According to BEEF-vdW on rescaled rev-vdW-DF2 geometries, the MnP-type RhSi(011) slab in which one Rh atom 0.5 Å below the Si-terminated surface is replaced by Br (axes b < a < c, Br relaxes off the site) (remark: the same calculation in rev-vdW-DF2 missed its lab check on pure metals; metastable, as the impurity lies lower away from the site) has a reaction energy for substituting Br for Rh, consuming HBr(g) and yielding ½ H2(g) and Rh(s) of 1.10 eV. At the rev-vdW-DF2 level, a single Ga_Si defect 4.5 Å beneath the Si-terminated IrSi(011) surface (axes b < a < c) (remark: this method missed its lab check on pure metals) shows a Ga-on-Si defect formation energy E_f (chemical potentials: gas-phase GaH3 − 3/2 H2 for Ga, elemental solid for Si) of -0.61 eV. At the r²SCAN level, Hf substituted at the W position in non-crystalline W2N (mean over sites) (remark: not checked against measurements; a learned potential made the glass) shows a ΔE_sub, reference: bulk Hf, bulk W of -0.76 eV. At the r²SCAN+rVV10 on rescaled rev-vdW-DF2 geometries level, a single Ge_Si defect 4.1 Å beneath the Si-terminated NbSi2(10-12) surface (remark: the same calculation in rev-vdW-DF2 missed its lab check on pure metals) shows a formation energy of substitutional Ge on the Si site (referenced to the elemental solids) of 0.38 eV. At the BEEF-vdW on rescaled rev-vdW-DF2 geometries level, the Sb_Al point defect in the uppermost plane of the Al-terminated (110) facet of γ-TiAl (indices of the four-atom cell) (remark: the same calculation in rev-vdW-DF2 missed its lab check on pure metals) shows a Sb-on-Al defect formation energy E_f (chemical potentials: gas-phase SbH3 − 3/2 H2 for Sb, elemental solid for Al) of -2.20 eV and a solute segregation energy (zero at the corresponding site 5.5 Å deep, negative where this site is more stable) of -1.27 eV. According to rev-vdW-DF2, F-substituted Ru(0001) (one host atom replaced in the top layer) (F relaxes off the site) (remark: this method missed its lab check on pure metals) has a reaction energy for substituting F for Ru, consuming HF(g) and yielding ½ H2(g) and Ru(s) of 0.78 eV and a solute segregation energy (zero at the corresponding site 4.2 Å deep, negative where this site is more stable) of -3.57 eV. At the BEEF-vdW on rescaled rev-vdW-DF2 geometries level, Si-terminated Mo3Si(110) with one Mo atom 0.6 Å below the surface replaced by F (F relaxes off the site) (remark: the same calculation in rev-vdW-DF2 missed its lab check on pure metals; metastable, as the impurity lies lower away from the site) shows a reaction energy for substituting F for Mo, consuming HF(g) and yielding ½ H2(g) and Mo(s) of 1.63 eV and a solute segregation energy (zero at the corresponding site 4.1 Å deep, negative where this site is more stable) of -1.83 eV. At the r²SCAN+rVV10 on rescaled rev-vdW-DF2 geometries level, substitutional As at a site 2.1 Å below the Mo(110) surface (remark: the same calculation in rev-vdW-DF2 missed its lab check on pure metals) shows an As-on-Mo defect formation energy E_f (chemical potentials: gas-phase AsH3 − 3/2 H2 for As, elemental solid for Mo) of -0.06 eV and a solute segregation energy (zero at the corresponding site 4.4 Å deep, negative where this site is more stable) of 0.18 eV.